First-principles data

α-cristobalite SiO2(101) with 4.9 NH2 per nm², band of the rock of CH3 bonded to Si (mixed with the antisymmetric Si-C stretch of CH3 bonded to Si; the 3rd highest in wavenumber of 3 such; 2 modes per cell) at the reacting site after the step N-H* + SiMe3(NMe2) → N-SiMe3* + HNMe2, 1.6 nm² cell by rev-vdW-DF2 (remark: not checked against measurements; one of several forms of this termination; the product may have lower forms) → infrared intensity (per cell, field normal to the surface) 3.1 km/mol
(2×1) Si(001) with H termination everywhere else, band of the Ge-H stretch of GeH bonded to Ge and two Si (one mode per cell) at the reacting site after the step SiH4(g) → SiH3* + H* (at the two atoms of one dimer (bare Ge and bare Ge)), computational cell 2.4 nm² in area by rev-vdW-DF2 (remark: not checked against measurements; the product may have lower forms) → infrared intensity (per cell, field normal to the surface) 23 km/mol